r2SCAN with spin–orbit coupling predicts that holes in TiPtSi (Pnma) (remark: The undoped crystal's own electrons and holes change the coefficient by 10 μV/K or more up to 10²¹ per cm³ at 300 K, up to 10²¹ at 600 K and up to 10²¹ at 900 K, and the second set's often at heavier doping and lower temperature too. Those values hang on the overlap, and on giving electrons and holes the same relaxation time. HSE06 gives these bands no gap) has a Seebeck coefficient at 600 K (doping 1e+18 per cm³) of 14 μV/K, a Seebeck coefficient at 600 K (doping 1e+19 per cm³) of 14 μV/K, a Seebeck coefficient at 600 K (doping 1e+20 per cm³) of 22 μV/K and a Seebeck coefficient at 600 K (doping 1e+21 per cm³) of 56 μV/K.